Computed values

H$_2$Si$_4$C$_4$O [R-3m, No. 166] by DFT-r2SCAN -> density 2.67 g/cm³, energy above competing phases 39 meV/atom, cohesive energy 5.77 eV/atom
Li$_2$(NH$_3$)$_2$AsH [C2, No. 5] by vdW-DF3-opt2 -> volume 10.7 Å³ per atom